DFT results

At the DFT (r2SCAN) level, MgHgTeSe (R3m) (element: Mg) shows an avg. screening shift (Mg 2p3/2) of 1.09 eV.